DFT results

With rev-vdW-DF2, we obtain for CH₃CH₂I(ads) on Ru(0001) (1.9 CH3C5H4/nm² preadsorbed) (1.59 nm² cell) a shortest I-Ru distance (adsorbate I, surface Ru) of 2.69 Å, a C–H bond length in the adsorbate of 1.10 Å, a length of the C–C bond in the adsorbed state of 1.50 Å and a C–I bond length in the adsorbate of 2.29 Å.